Simulation summary

At the r2SCAN meta-GGA level, the (100) surface of Fe2Pd6Cu (space group Fmmm) (5.8 Å film) shows a workfunction of 4.73 eV.

At the r2SCAN meta-GGA level, the SrMgZnGa₂ (100) surface (space group I4̄m2) (4.4 Å thick layer) shows a workfunction of 2.93 eV.

At the MS1 level, the MgRuGa (110) surface (space group I4mm) (13.5 Å thick layer) shows a workfunction of 4.19 eV.

At the HSE06+D3(BJ) level, a two-dimensional crystal of AgBrCl (space group P2₁/m) (thickness 1 layer) (remark: doubtful) shows a workfunction of 6.96 eV.

At the PBEsol+SOC level, the Ta₂VFe (110) surface (space group P4/mmm) (6.5 Å thick layer) shows a workfunction of 4.64 eV.

At the EV93 level, the Al₂GeS (110) surface (space group I4̄2d) (5.9 Å thick layer) shows a workfunction of 4.58 eV.

At the DFT (PBEsol) level, the Mo₂Ru₃Ni (112̄0) surface (space group P6̄m2) (6.8 Å thick layer) shows a workfunction of 4.26 eV.

At the rVV10 level, the IrNiCuAl (110) surface (space group F4̄3m) (8.2 Å thick layer) shows a workfunction of 5.07 eV.

According to rMS-RPBEl, the Sc₂Pd₂Sn (0001) surface (space group R3̄m) (14.7 Å thick layer) has a workfunction of 2.77 eV.

According to r2SCAN+rVV10, the (110) surface of TiMnIrZn (space group F-43m) (8.5 Å film) (remark: doubtful) has a workfunction of 4.66 eV.

At the r2SCAN meta-GGA level, the Fe₅Co₄Pd (110) surface (space group P4/m) (9.0 Å thick layer) shows a workfunction of 4.04 eV.

According to HSE06 hybrid DFT, the Co₂Pt₂Ni₃ (100) surface (space group C2/m) (4.0 Å thick layer) (remark: doubtful: the cells may be in different spin or electronic states, so their differences needn't come from the stated change) has a workfunction of 4.37 eV.

According to HISS, a (010)-oriented film of Pt₅In (approximately 12 Å thick, with Cu on the outermost Pt sites) (remark: doubtful) has a workfunction of 3.84 eV.

According to vdW-DF-cx, the Rh₂Co₃Ni (112̄0) surface (space group P3m1) (3.9 Å thick layer) has a workfunction of 4.24 eV.

According to r2SCAN meta-GGA, a (100)-oriented film of Ti₂ZnAl₃ (film thickness ~8 Å, plane indexed on the ordered lattice, In replacing the outermost Al atoms) has a workfunction of 4.41 eV.

According to DFT-LDA, the ScCo₆Ge₆ (101̄1) surface (space group P6/mmm) (3.8 Å thick layer) has a workfunction of 4.53 eV.

At the HSE06 hybrid DFT level, a (001) film of ScZnIn2 (about 7 Å thick ({0001} on the underlying hexagonal axes), with Hg for the outermost In) (remark: doubtful) shows a workfunction of 3.92 eV.

At the DFT (PBEsol) level, the Fe₂PtNi (100) surface (space group I4/mmm) (3.6 Å thick layer) shows a workfunction of 4.88 eV.

According to HLE17, the TaCuGe (001) surface (space group Pnma) (14.7 Å thick layer) has a workfunction of 4.74 eV.

According to HSE06 hybrid DFT, the (110) surface of Zr4RuRh (space group P4/mmm) (6.9 Å film) has a workfunction of 3.76 eV.

At the HSE06 hybrid DFT level, the RhAsP (001) surface (space group P2₁/c) (11.0 Å thick layer) shows a workfunction of 4.99 eV.

At the r2SCAN meta-GGA level, the Zn₂Al₇ (101̄0) surface (space group P3̄1m) (12.7 Å thick layer) shows a workfunction of 4.18 eV.

According to DFT-LDA, a (111) film of Mg3Ga (about 12 Å thick, with In for the outermost Ga) has a workfunction of 3.95 eV.

According to HSE06 hybrid DFT, a sheet of Na2TcI6 (space group R-3) (1 layer) (remark: doubtful: the cells may be in different spin or electronic states, so their differences needn't come from the stated change) has a workfunction of 6.36 eV.